formula; case; method; remark; result
dissociation of adsorbed CCHCHCHC(C)CHC into adsorbed CCHC(C)CHCHCC and H on CO-precovered Ru(0001) (3.9 CO per nm²); slab area 1.02 × 10⁻¹⁴ cm² per cell; harmonic transition-state theory on r²SCAN+rVV10//rev-vdW-DF2; "the same calculation in rev-vdW-DF2 missed its lab check on clean surfaces' barriers; the barrier may be too high, as the path starts above the reactants' lowest state"; "log10(k_f/s⁻¹) at 200 °C -1.9; log10(k_f/s⁻¹) at 300 °C 0.9; log10(k_f/s⁻¹) at 400 °C 2.8; log10 of the reverse rate constant in s⁻¹ at 300 °C, per site at unit coverages 3.5"
the reaction CH3C* → CH3* + C* on Si-terminated tetragonal WSi2(112); -; harmonic transition-state theory on rev-vdW-DF2; this method missed its lab check on barriers; "log10(k_f/s⁻¹) at 200 °C -10.3; log10(k_f/s⁻¹) at 300 °C -6.2; log10(k_f/s⁻¹) at 400 °C -3.2"
MoH* + H* -> Mo* + H2* on molybdenum(111); -; harmonic transition-state theory on optB88-vdW//rev-vdW-DF2; "the same calculation in rev-vdW-DF2 missed its lab check on barriers; a lower minimum lies just before the saddle; only an estimate, as no saddle converged"; "log₁₀(k_1/s⁻¹), forward step, per site with θ = 1 for each adsorbed reactant, T = 200 °C 2.9; log₁₀(k_1/s⁻¹), forward step, per site with θ = 1 for each adsorbed reactant, T = 300 °C 4.9; log₁₀(k_1/s⁻¹), forward step, per site with θ = 1 for each adsorbed reactant, T = 400 °C 6.3"
dissociation of adsorbed SiBrCl2 into SiCl2* and Br* on Si-terminated t-MoSi2(112) (tetragonal); -; harmonic transition-state theory on r²SCAN+rVV10//rev-vdW-DF2; the same calculation in rev-vdW-DF2 missed its lab check on barriers; "log10(k_f/s⁻¹) at 200 °C 10.0; log10(k_f/s⁻¹) at 300 °C 10.4; log10(k_f/s⁻¹) at 400 °C 10.7; log10 of the reverse rate constant in s⁻¹ at 300 °C, per site at unit coverages 6.7"
Al(CH2CHCH2)(CH3)* dissociation into Al(CH3)* and CH2CHCH2* on the Al/Rh-terminated RhAl(110) surface; -; harmonic transition-state theory on r²SCAN+rVV10//rev-vdW-DF2; the same calculation in rev-vdW-DF2 missed its lab check on barriers; "log10(k_f/s⁻¹) at 200 °C 11.6; log10(k_f/s⁻¹) at 300 °C 11.7; log10(k_f/s⁻¹) at 400 °C 11.8; log10 of the reverse rate constant in s⁻¹ at 300 °C, per site at unit coverages 6.9"
the reaction Al(C2H5)* → Al* + C2H5* on Al-terminated γ-TiAl(110); -; harmonic transition-state theory on RPBE//rev-vdW-DF2; -; "log10(k_f/s⁻¹) at 200 °C -1.2; log10(k_f/s⁻¹) at 300 °C 1.2; log10(k_f/s⁻¹) at 400 °C 2.9; log10 of the reverse rate constant in s⁻¹ at 300 °C, per site at unit coverages 10.7"
surface reaction CH2C(O)CH2O(ads) + O(ads) → CH2C(O)CHO(ads) + OH(ads) on Cu(111); -; harmonic transition-state theory on optB88-vdW//rev-vdW-DF2; the same calculation in rev-vdW-DF2 missed its lab check on barriers; "log₁₀(k_1/s⁻¹), forward step, per site with θ = 1 for each adsorbed reactant, T = 200 °C 2.4; log₁₀(k_1/s⁻¹), forward step, per site with θ = 1 for each adsorbed reactant, T = 300 °C 4.3; log₁₀(k_1/s⁻¹), forward step, per site with θ = 1 for each adsorbed reactant, T = 400 °C 5.6; log10 of the reverse rate constant in s⁻¹ at 300 °C, per site at unit coverages 1.0"
the reaction Rh(acac)(cod)* → Rh(CH3C(O)CHC(CH2)O)(cod)* + H* on Rh(111) precovered with 10.2 H per nm²; 1.57 nm² cell, acac: acetylacetonate, cod: 1,5-cyclooctadiene; harmonic transition-state theory on rev-vdW-DF2; "this method missed its lab check on clean surfaces' barriers; may be too fast, as any rise to the separated fragments isn't counted"; "log10(k_f/s⁻¹) at 200 °C 8.1; log10(k_f/s⁻¹) at 300 °C 9.0; log10(k_f/s⁻¹) at 400 °C 9.6"